DFT results

Within AMSET without the carriers' screening of phonons (r2SCAN's bands fitted to HSE06's, with spin-orbit coupling), β-BiAgSe₂ is found to have a p-type Seebeck coefficient S (10¹⁹ cm⁻³, 300 K, AMSET) of 334 uV/K and a Fröhlich scattering rate for holes in the pristine material at room temperature of 57.4 per ps.